r2SCAN+SOC gives neutral Ti on the Hf site (Ti_Hf) (site 2 of 2) in Hf3TiN4 (space group No. 123) (supercell of 32 atoms) an average DOS within approximately ±0.4 eV of the Fermi level of 0.380 states/eV per atom.
r2SCAN gives a neutral Sn vacancy (6-fold site) in LaIr6Sn4 (space group P-6m2) (33-atom cell) an average DOS within approximately ±0.4 eV of the Fermi level of 0.534 states/eV per atom.